formula, symmetry, method, N(E) within ~0.4 eV of EF [states/eV per atom]
Au8CuIn2, No. 71, r2SCAN, 0.305